Simulation summary

Crystal & Space group & System & Theory & Thermopower of the undoped material at 900 K with DOS-proportional scattering [uV/K] \\
\hline
SnGeTeSe & P2₁/m & temperature: 900, bands: hse06 & Boltzmann transport with scattering in proportion to the density of states (r²SCAN's bands fitted to HSE06's, with spin-orbit coupling) & 69 \\